Task: estimate the DFT (PBEsol) result for CsGeSbI6 in P312.
Answer: ΔE<sub>f</sub> -0.80 eV per atom